| Compound | Symmetry | Method | ΔH_f [eV per atom] |
|---|---|---|---|
| ScPaF8 (scandium protactinium fluoride) | P-42c, #112 | r2SCAN meta-GGA | -4.1 |
| K2NiOsO6 (potassium nickel osmium oxide) | Fm-3m, #225 | r2SCAN+rVV10 | -1.4 |
| LaLuNi4B4 | C2 | GGA-PBE | -0.5 |
| CsLiSO4 | F-43m | r2SCAN0 | -2.1 |
| samarium tantalate | I41/amd, #141 | GGA-PBE | -3.1 |
| CuAlSnSe4 (copper aluminum tin selenide) | I-4, #82 | HSEsol | -0.6 |
| Mg4VO5 | I4/m | r2SCAN meta-GGA | -2.8 |
| CsVI3 (cesium vanadium iodide) | P63/mmc, #194 | HSE06+D3 | -1.4 |
| Cs2AgNbSe4 | Fddd | r2SCAN+rVV10 | -1.0 |
| strontium hydride bromide | P4/nmm, #129 | r2SCAN+rVV10 | -1.6 |
| CsCoO2 (cesium cobalt oxide) | Cc, #9 | r2SCAN meta-GGA | -1.4 |
| NiInO3 | Cmcm | r2SCAN+U | -1.4 |
| ThCl2F2 | P21/m, #11 | r2SCAN+rVV10 | -3.5 |
| Sr2Bi3Fe3O12 (strontium bismuth iron oxide) | P1, #1 | r2SCAN meta-GGA | -1.8 |
| Mn3O5 | C2/m | r2SCAN+U | -1.9 |
| Ba5PdSn2 intermetallic | Fmmm, #69 | r2SCAN meta-GGA | -0.7 |